DFT results

Calculations on SrIr₄Ga₂Ge₄ (I4̄2m) with r²SCAN yield a volume of 18.1 Å3/atom.
With r2SCAN+rVV10, we obtain for the (001) Co₂Ni surface (I4₁/amd) (d_slab = 10.3 Å) a WF of 4.62 eV.
Calculations on Pb on the Mo site (Pb_Mo) (next to 3 Mo, 1 Ti and 12 V) in TiV₈Mo₃ (P3m1) (1/9 substitution) with HSE06 yield a N(E) within ~0.4 eV of E_F of 0.571 states/eV per atom.
Calculations on the (100) surface of Mg4LaIr2 (P42/mnm) (4.2 Å film) with vdW-DF-C09 (remark: doubtful) yield a WF of 2.96 eV.
With r2SCAN+D3(BJ)-ATM, we obtain for a neutral Y antisite on the Pd site (Y_Pd) (site 3 of 4) in YNb₂Pd₉ (I4/mmm) (supercell of 24 atoms) a N(E) within ~0.4 eV of E_F of 0.469 states/eV per atom.
Calculations on BaPt₃ (R3̄m) with LDA yield a N(E) within ~0.2 eV of E_F of 0.533 states/eV per atom.
With HSE06, we obtain for As on the Se site (As_Se) (site 3 of 3) in Cd₄Se₃Te (Pm) (1/12 substitution) a calculated largest energy gap near the Fermi level of 1.084 eV and a calculated electronic gap between occupied and empty levels of 0.000 eV.
Calculations on the (010) Cu₂SiTe₃ surface (Cc) (d_slab = 18.7 Å) with HISS yield a calculated min. direct gap of 1.074 eV.
With HSE06, we obtain for Si substituting for Al in Al6Ge5 (R-3c) (1 in 24) a calculated largest energy gap near the Fermi level of 0.584 eV and a calculated electronic gap between occupied and empty levels of 0.000 eV.
Calculations on Ga on the Ge site (Ga_Ge) in Mg₂AgGeTe₄ (I4̄2m) (1/5 substitution) with HSE06 yield a substitution energy E_sub of -1.64 eV.
With LDA, we obtain for As on the S site (As_S) (next to 3 Cr and 1 In) in breathing pyrochlore CuInCr₄S₈ (1/16 substitution) a net spin magnetic moment per cell of 22.91 μ_B and a largest single-site spin moment (m_max) of 3.225 μ_B.
With PBEsol, we obtain for the (110) AgZn₂Ga surface (P4/mmm) (d_slab = 4.8 Å) a N(E) within ~0.2 eV of E_F of 0.292 states/eV per atom.